Simulation summary

r2SCAN+rVV10 gives ordered MnBr₀.₂₅Cl₀.₂₅I₂.₅ in Imm2 (remark: doubtful: the cell and its end members may not have kept one structure) an alloy formation enthalpy from the Amm2 parent compounds Mn₂ClI₅ and Mn₂BrI₅ of -0.176 meV per atom.